{"formula": "baddeleyite-type hafnia", "case": "Ir incorporated on the Hf sublattice (Ir_Hf), charge 0, spin 1/2, about C1 symmetry, nucleus: Hf with 7 O at 2.05 to 2.29 Å, 3.35 Å from the atom with the most spin", "xc": "DD-PBE0 on HSE06 geometries", "remark": "hardly checked against measurements for such a metal; the isotropic part lacks core polarization", "isotropic ¹⁷⁷Hf hyperfine coupling a [MHz]": 12.2, "axial ¹⁷⁷Hf hyperfine coupling b (A∥ = a + 2b) [MHz]": 0.82}
{"formula": "HfZrO4 (HZO)", "sg": "Pc", "case": "complex of W incorporated on the Hf sublattice and an O vacancy (W_Hf–V_O), polar orthorhombic phase, Hf and Zr in alternate (001) planes, charge 0, spin 1, on the O site with 2 Hf and 2 Zr at a mean 2.19 Å, about C1 symmetry, nucleus: Hf with 6 O at 2.01 to 2.22 Å, 3.52 Å from the atom with the most spin", "xc": "r²SCAN on HSE06 geometries", "remark": "hardly checked against measurements for such a metal; the isotropic part lacks core polarization", "isotropic ¹⁷⁷Hf hyperfine coupling a [MHz]": -7.75, "axial ¹⁷⁷Hf hyperfine coupling b (A∥ = a + 2b) [MHz]": -0.55}